First-principles data

formula & system & method & remark & result \\
\hline
reaction Al(N(CH3)2)(CH3)2* → Al(N(CH3)2)(CH3)* + CH3* on Al/Sc-terminated Al3Sc(111) & - & harmonic transition-state theory on optB88-vdW//rev-vdW-DF2 & the same calculation in rev-vdW-DF2 missed its lab check on barriers & decadic logarithm of the forward rate coefficient in s⁻¹ at 200 °C 7.1; decadic logarithm of the forward rate coefficient in s⁻¹ at 300 °C 8.1; decadic logarithm of the forward rate coefficient in s⁻¹ at 400 °C 8.9; lg(k$_{rev}$/s⁻¹) at 300 °C, site-normalised, unit coverages 6.6; log10 of the reaction probability per gas-surface collision at 300 °C 0.0 \\
step *Rh(acac)3 + *O → *Rh(CH$_{3}$C(O)CHC(CH$_{2}$)O)(acac)2 + *OH on the (211) facet of rhodium & acac: acetylacetonate & harmonic transition-state theory on rev-vdW-DF2 & this method missed its lab check on barriers & log10 of the forward reaction rate per site in s⁻¹ at unit coverages and 200 °C 2.5; log10 of the forward reaction rate per site in s⁻¹ at unit coverages and 300 °C 4.1; log10 of the forward reaction rate per site in s⁻¹ at unit coverages and 400 °C 5.2; lg(k$_{rev}$/s⁻¹) at 300 °C, site-normalised, unit coverages -12.1 \\
the reaction SiFI3* → SiI3* + F* on Ni/Si-terminated NiSi(111) & - & harmonic transition-state theory on optB88-vdW//rev-vdW-DF2 & the same calculation in rev-vdW-DF2 missed its lab check on barriers; the path may rise further; only an estimate, as no saddle converged; further bonds break past the saddle & decadic logarithm of the forward rate coefficient in s⁻¹ at 200 °C 8.9; decadic logarithm of the forward rate coefficient in s⁻¹ at 300 °C 9.5; decadic logarithm of the forward rate coefficient in s⁻¹ at 400 °C 10.0; lg(k$_{rev}$/s⁻¹) at 300 °C, site-normalised, unit coverages -4.3; log10 of the reaction probability per gas-surface collision at 300 °C -1.0 \\
the reaction SiHF2* → SiF2* + H* on Si-terminated Mo3Si(110) & - & harmonic transition-state theory on rev-vdW-DF2 & this method missed its lab check on barriers & decadic logarithm of the forward rate coefficient in s⁻¹ at 200 °C 9.2; decadic logarithm of the forward rate coefficient in s⁻¹ at 300 °C 9.9; decadic logarithm of the forward rate coefficient in s⁻¹ at 400 °C 10.4; lg(k$_{rev}$/s⁻¹) at 300 °C, site-normalised, unit coverages 12.3 \\